Computed values

When palladium diarsenide (PdAs$_2$) (C2/c) is calculated with r²SCAN, the ΔE$_f$ is -0.33 eV/atom.
When AcP$_2$O$_6$Cl (C2/c) is calculated with r²SCAN, the hole effective mass along a direction 7° from [10$\bar{1}$] is 7.9 m₀, the effective hole mass along a direction tilted 26° from the normal to the a–b plane is 11 m₀ and the m$_h$* (∥ b) is 11 m₀.
We ran r²SCAN on Cu$_3$SbS$_3$ (P2$_1$/c) and found that its electron effective mass is 0.99 m₀.
When SrZn(SeO$_3$)$_2$ (P2$_1$/c) is calculated with r²SCAN shifted to the HSE06 gap, the threshold energy for direct absorption of 1 per micrometer is 6.01 eV, the calculated onset–gap separation (E$_{onset}$ − E$_{gap}$) is 0.09 eV, the threshold energy for direct absorption of 10 per micrometer is 6.27 eV, the linear absorption coefficient (direct transitions, 589 nm) is 0.00 per μm and the theoretical maximum power conversion efficiency of a 0.5 μm thick solar cell from direct absorption is 0.0 %.
When VWMn$_2$ (P4/mmm) is calculated with r²SCAN, the 3d-projected local density of states at the Fermi level per eV per vanadium atom is 0.44, the 5d-projected local density of states at the Fermi level per eV per tungsten atom is 1.00 and the 3d-projected local density of states at the Fermi level per eV per manganese atom is 0.61.
When VMoRh$_3$ (C2/c) is calculated with r²SCAN, the perceptual lightness L* is 86, the color coordinate a* is 1, the CIELAB b* is -1 and the C*$_{ab}$ is 1.
We ran r²SCAN on ScCoNiGa (F$\bar{4}$3m) and found that its bulk modulus K is 137 GPa.
We ran r²SCAN on Pd$_{12}$PtBi$_3$ (P4/mmm) and found that its abs. cross section per particle volume (small sphere in water, 400–700 nm) is 13 μm²/μm³ and its abs. cross section per particle volume (small sphere in water, 700–1350 nm) is 3.6 μm²/μm³.
We ran r²SCAN+rVV10 on CeHBrCl (P63mc) and found that its electron effective mass is 35.00 m₀.
We ran r²SCAN on MgHfNiPt (F$\bar{4}$3m) and found that its magnetic moment is 0.00 μB/atom.
When Tl3Mg2VF9 (P-3m1) is calculated with r²SCAN+U, the ΔE$_f$ is -2.93 eV/atom.
When Nb2MoTe6 (C2/m) is calculated with HSE, the calculated bandgap energy is 0.00 eV.
When C$_6$H$_{10}$NO$_5$P (P$\bar{1}$) is calculated with r²SCAN+rVV10, the electron effective mass is 4.90 m₀.
When Y$_2$Pd$_2$Cu$_{15}$ (R$\bar{3}$m) is calculated with r²SCAN, the 4d-projected local density of states at the Fermi level per eV per yttrium atom is 0.62, the 4d-projected local density of states at the Fermi level per eV per palladium atom is 0.19 and the 3d-projected local density of states at the Fermi level per eV per copper atom is 0.10.
When K$_3$Na$_8$Fe(NO$_3$)$_2$(SO$_4$)$_6$·6H$_2$O (R$\bar{3}$) is calculated with HSE, the largest absolute integrated magnetization in any Fe atomic sphere is 4.09 μB.
We ran r²SCAN on Rb$_2$HfH$_6$ (Ama2) and found that its energy spacing of the two uppermost valence bands is 0.20 eV.